Computed values

Formula	Space group	System	Theory	Remark	Result	measured
Ti8Mo2CoNi	I4/mmm	-	DFT-r2SCAN	-	crystal density 6.279 g/cm³; average nearest-neighbor distance 2.647 Å; a-axis lattice constant 4.392 Å; lattice constant c 18.98 Å; mean Co-site bond distance (CN = 8) 2.619 Å	-
Ca6Si2SO	C2/m	-	HISS	-	hole eff. mass (directional harmonic avg.) 0.259 m_e	-
monoclinic Al2Ga2Sr2TeS7	Cm	-	PET-MAD-S 1.6 (machine-learned potential)	-	bulk modulus 36 GPa	-
Ba4AgZn	P4/mmm	-	DFT-r2SCAN	-	formation enthalpy -0.16 eV atom⁻¹	-
orthorhombic MgNiCu intermetallic	Imma	-	PET-OMat-S (machine-learned potential)	-	lowest optical-branch frequency at the BZ center (negative for an imaginary mode) 103.1 cm-1	-
orthorhombic ordered Rb0.6Na0.4I	Immm	-	SevenNet-l3i5+D3(BJ) (machine-learned potential)	-	formation enthalpy -1.64 eV atom⁻¹	-
monoclinic Ge3S5Se	Cm	+2% biaxial strain in the (001) plane	rSCAN	-	computed band gap E_g 0.53 eV	-
Mg2WRh3	P4/mmm	-	MACE-MPA-0 (machine-learned potential)	-	formation enthalpy -0.38 eV atom⁻¹	-
cubic ZrWV2 intermetallic	Fm-3m	-	MACE-MPA-0 (machine-learned potential)	-	lowest optical-branch frequency at the BZ center (negative for an imaginary mode) 144.5 cm-1	-
A15 V3Ga	Pm-3n	-1.5% biaxial strain in the (001) plane	DFT (LDA)	-	volume per atom 12.7 Å³ per atom	-
Ti4ZnPt	Cmmm	-	DFT-HSE06	-	volume per atom 15.9 Å³ per atom	-
cubic iron niobium fluoride FeNbF6	Fm-3m	-0.5% biaxial strain in the (001) plane	DFT-PBEsol	without LO-TO splitting	highest optical phonon frequency at Γ 564 cm-1	-
tetragonal magnesium mercury tin arsenide MgHgSn2As4	I-4	-	DFT-PBEsol	without LO-TO splitting	highest optical phonon frequency at Γ 284 cm-1	-
triclinic scandium lanthanum bismuth oxide Sc4La3BiO12	P1	-2% biaxial strain in the (001) plane	r2SCAN+D3(BJ)-ATM	-	computed band gap E_g 3.84 eV	-
BaCaAg2Sn2	Imm2	-2.25% biaxial strain in the (100) plane, other dimensions held	DFT-PBEsol	without LO-TO splitting	highest optical phonon frequency at Γ 168 cm-1	-
tetragonal SbTaO4	I4_1/a	-	r2SCAN+D3(BJ)	doubtful: it includes the strain energy of another functional's geometry	formation enthalpy -2.24 eV atom⁻¹	-
tetragonal AuRaOF	P4/nmm	-	DFT (LDA)	without LO-TO splitting	highest optical phonon frequency at Γ 352 cm-1	-
orthorhombic Zn2Al intermetallic	Cmmm	-	r2SCAN+D3(BJ)-ATM	-	computed band gap E_g 0.00 eV	-
monoclinic Cd4K2Cs2As3P	Cm	-	DFT-PBEsol	-	Hill shear modulus 18.15 GPa; isotropic Young's modulus in the Voigt–Reuss–Hill (VRH) scheme 45.01 GPa; highest Γ-point phonon frequency of the simulation cell 274.0 cm-1; formation energy referenced to the P-3m1 phases of CsKCd2P2 and CsKCd2As2 2.291 meV/atom; Poisson's ratio ν_H in the Hill approximation 0.240; aggregate compressional wave velocity V_P 3.365 km/s	-
monoclinic Sc2S3 (discandium trisulfide)	C2/m	-	DFT-r2SCAN	-	a-axis lattice constant 13.83 Å; unit-cell parameter b 3.720 Å; lattice constant c 8.606 Å; crystal density 2.893 g/cm³; average nearest-neighbor distance 2.512 Å; angle β between the conventional lattice vectors a and c 105.3 deg	Sc2S3 (orthorhombic, Fddd): density 2.91 g/cm³ (298 K)
Cd3ZnO4	P-43m	+1% biaxial strain in the (110) plane	DFT-HSE06	-	volume per atom 15.2 Å³ per atom	-
Al2SiSe	I-42d	-	DFT-PBEsol	-	bulk modulus 63 GPa	-
tetragonal HfZrMoAu intermetallic	P4mm	on the lattice of HfZrMoRh	DFT-r2SCAN	-	ρ_ab (phonon-limited, 300 K) 24.17 uOhm cm; phonon-limited resistivity along the c axis at 300 K 18.46 uOhm cm; electron-phonon mass enhancement parameter λ 0.512; electron mean free path λ (300 K) 5.205 nm	-
hexagonal ordered W0.75Mo0.25Te2	P-6m2	-	r2SCAN+rVV10	-	lowest optical-branch frequency at the BZ center (negative for an imaginary mode) 15.10 cm-1	-